Calculated properties

## AlMe2(OiPr) adsorbed on bare Cu(111), molecular adsorption, coverage 0.67 nm⁻²
vdW-DF2 results
d_min(O_ads-Cu_surf): 2.15 angstrom